First-principles data

WC predicts that ZrCl3 [P63/mcm] (remark: doubtful) has a DOS within ~0.2 eV of EF of 0.405 states/eV per atom. DFT-r2SCAN gives Sr2ZrNbO6 [P4/mmm] a DOS within ~0.2 eV of EF of 0.263 states/eV per atom.